r²SCAN run on HfW7 (C2/m), dilute Mo solute finished: Mo solution enthalpy = -0.80 eV, Mo solution enthalpy at saturation = -0.77 eV, change in supercell volume due to one Mo atom = -3.9 Å³